Calculated properties

crystal & case & functional & remark & metastable trap level E$_{t}$ − E$_{v}$ (+1/0) [eV] & metastable trap depth E$_{c}$ − E$_{t}$ (+1/0) [eV] \\
\hline
4H-carborundum & oxygen–nitrogen defect pair (O$_\text{i}$–N$_\text{i}$) & HSE06 hybrid DFT & N_i–O_i can rearrange into a lower defect; the host may rearrange around N_i–O_i(+1) & 1.93 & 1.21 \\
m-zirconium(IV) oxide & oxygen–niobium defect pair (O$_\text{i}$–Nb$_\text{Zr}$) & HSE06 hybrid DFT & Nb_Zr–O_i(+1) is lower with its parts further apart & 2.47 & 2.74 \\